DFT results

trigonal Ti₄CP₂N in P-3m1, S_P defect, 1 in every 8 substituted
functional: r2SCAN meta-GGA
density of states within about 0.4 eV of the Fermi level: 0.375 states/eV per atom

tetragonal Rh-Pd compound Rh₈Pd in I4/mmm, neutral Bᵢ defect, 27-atom simulation cell
functional: HSE06 hybrid DFT
density of states within about 0.4 eV of the Fermi level: 1.002 states/eV per atom

tetragonal Ba-Mg-Sn compound BaMg₂Sn₂(100) surface in P4/nmm, slab thickness = 4.9 Å
functional: BEEF-vdW
work function: 3.38 eV

tetragonal Ru-Ni-Cu-Al compound RuNiCuAl₂ in I4mm
functional: PET-OMat-S (machine-learned potential)
remark: without LO-TO splitting
highest zone-center phonon: 326 cm⁻¹

La2NiAl4Ge2 in I4/mmm
functional: DFT (PBEsol)
remark: doubtful: it relaxed to a cell whose proportions differ from the given one's by over 8%
density of states within about 0.4 eV of the Fermi level: 0.450 states/eV per atom

tetragonal Pt-Cu-Al compound PtCuAl₆ in P4/mmm
functional: r2SCAN meta-GGA
lattice constant a: 3.951 Å
lattice constant c: 7.647 Å

monoclinic Ge₂Si(001) surface in P2/m, H-terminated 9.7 Å slab
functional: r2SCAN meta-GGA
ionization energy: 4.74 eV

NbWPd2Si2 in P21/m
functional: DFT (PBEsol)
formation energy: -0.53 eV per atom

Cd2Hg2Mg3Zn3Se10 in Pm
functional: mTASK
remark: doubtful
extinction coefficient at 193 nm: 0.751

B2 TiRu, Ag_Ti defect, 1 in every 16 substituted
functional: SevenNet-0 (machine-learned potential)
substitution energy: 2.04 eV

cubic ScHf₆N₈ (scandium hafnium nitride) in Fm-3m, neutral Sc_Hf defect, vs. pure elements, 30 atoms/cell
functional: DFT (PBEsol)
formation energy: -0.12 eV

monoclinic ordered Sn₀.₂₅Si₀.₅Ge₀.₂₅Se₂ in C2
functional: HSE06 hybrid DFT
computed band gap: 2.63 eV